With TASK, we obtain for the Sb_Se defect (site 4 of 7) in Al₃Ga₅TeSe₇ [P3m1, #156] (3.57% Sb) (remark: doubtful: the moment doesn't fit the electron count, so bands are partly filled on this k-mesh) a computed largest eigenvalue gap in the neighborhood of the Fermi level of 1.322 eV and a computed HOMO-LUMO gap of 0.000 eV.
With OFR2, we obtain for V₃S₄ (vanadium sulfide) [P6₃/m, #176] a density of states within about 0.4 eV of the Fermi energy of 0.547 states/eV per atom.
With DFT-r2SCAN, we obtain for Hf₂ZrTl₆Ga₃ intermetallic [Fmmm, #69] a mean atomic volume of 21.7 Å³ per atom.
With optB86b-vdW, we obtain for Y substituting for Ta in 1T-TaS2 [P-3m1] (1 in 9) (remark: doubtful: it includes the strain energy of another functional's geometry) a substitution energy of -1.31 eV.